First-principles data

r²SCAN run on Zr2GaB (R-3m), +1% biaxial strain in the (11-20) plane finished: near-Fermi-level density of states (DOS, window half-width ≈ 0.2 eV) = 0.452 states/eV per atom, mean Fermi speed = 4.786 10⁵ m/s, E(ε) − E(0) = 2.361 meV atom⁻¹, mean biaxial stress (tension positive) = 2.101 GPa
PET-OMat-S (machine-learned potential) run on monoclinic cobalt phosphoselenide (CoPSe) (P21/c, monoclinic), (100) in-plane biaxial strain of +1.2% finished: E(ε) − E(0) = 4.415 meV atom⁻¹, mean biaxial stress (tension positive) = 3.826 GPa
GGA-PBEsol run on tetragonal Co4Pd4PtCu4 (I4/m, tetragonal) finished: near-Fermi-level density of states (DOS, window half-width ≈ 0.4 eV) = 1.011 states/eV per atom, near-EF spin polarization = -62.80 %, maximum atom-resolved spin moment = 1.833 μ_B
CHGNet 0.3.0 (machine-learned potential) run on orthorhombic In3AlSbP2As (Ima2, orthorhombic), (001) in-plane biaxial strain of -1% finished: average volume per atom = 27.3 Å³/atom
HSE run on tetragonal calcium titanate (remark: doubtful) finished: me* = 0.77 m₀
r²SCAN run on rhombohedral InCoS2 (R-3m, rhombohedral) finished: enthalpy of formation = -0.44 eV atom⁻¹
MACE-MPA-0 (machine-learned potential) run on rhombohedral ZnSnS3 (R-3, rhombohedral) finished: stiffness matrix element C44 = 2.24 GPa, isotropic Poisson ratio (VRH) = 0.311
r²SCAN+rVV10 run on trigonal LaPtAlO6 (P312, trigonal) (remark: doubtful: it includes the strain energy of another functional's geometry) finished: enthalpy of formation = -2.18 eV atom⁻¹
r²SCAN run on rhombohedral In7As3Bi4 (R3m, rhombohedral) finished: average volume per atom = 34.0 Å³/atom
DD-RSH-CAM run on tetragonal CrAlF6 (P4/mmm, tetragonal), ↑↑↓ finished: net magnetization = 0.12 Bohr magnetons per atom
WC run on cubic Rh7Cd (Fm-3m, cubic) finished: average volume per atom = 14.2 Å³/atom
PET-OMat-S (machine-learned potential) run on monoclinic Li3MgPt4Zn4 (Cm, monoclinic) finished: average volume per atom = 14.4 Å³/atom
r²SCAN run on Sr2AuO2I (R-3m) finished: incompressibility = 49 GPa
r²SCAN run on hexagonal TiZr3SiGe (P-6m2, hexagonal) finished: density ρ = 6.407 g cm⁻³, avg. NN distance rNN = 2.748 Å, cell length a = 4.709 Å, cell parameter along the c axis = 5.699 Å, first-shell ⟨d⟩ at the Zr site = 3.010 Å
r²SCAN run on tetragonal YRh2AlGe (P4/nmm, tetragonal) finished: near-Fermi-level density of states (DOS, window half-width ≈ 0.2 eV) = 0.528 states/eV per atom
BLYP run on monoclinic Na2LaYTe4 (P2/m, monoclinic) finished: theoretical band gap = 1.40 eV
r²SCAN run on monoclinic In2Ga2ZnCuO8 (Pm, monoclinic), uniaxially strained by +2% along [010] finished: theoretical band gap = 0.20 eV
MS1 run on cubic Pt7In (Fm-3m, cubic) (remark: doubtful) finished: near-Fermi-level density of states (DOS, window half-width ≈ 0.2 eV) = 1.051 states/eV per atom
MGGAC run on orthorhombic La2Sc2HfZrPt4 (C222, orthorhombic) finished: near-Fermi-level density of states (DOS, window half-width ≈ 0.2 eV) = 0.806 states/eV per atom
r²SCAN+rVV10 run on CsRbPtC2 (P3m1) (remark: doubtful) finished: hole effective mass (harmonic mean over directions) = 0.362 m₀
MACE-MPA-0 (machine-learned potential) run on tetragonal MgBi2O6 (P42/mnm, tetragonal) finished: average volume per atom = 13.4 Å³/atom
GGA-PBEsol run on orthorhombic NiIn5 (Pmma, orthorhombic) finished: enthalpy of formation = -0.06 eV atom⁻¹
GGA-PBEsol run on monoclinic V2TaC2 (C2/c, monoclinic), cell parameters taken from Zr2TaC2 finished: near-Fermi-level density of states (DOS, window half-width ≈ 0.2 eV) = 0.726 states/eV per atom, near-EF spin polarization = 17.98 %, Voigt–Reuss–Hill shear modulus = 67.89 GPa, Young's modulus (Voigt–Reuss–Hill average) = 120.4 GPa, maximum atom-resolved spin moment = 0.568 μ_B, isotropic Poisson ratio (VRH) = -0.113
GGA-PBEsol run on monoclinic NbW2Mo4 (C2/m, monoclinic), uniaxially strained by +1.6% along [001] (remark: doubtful) finished: E(ε) − E(0) = 3.543 meV atom⁻¹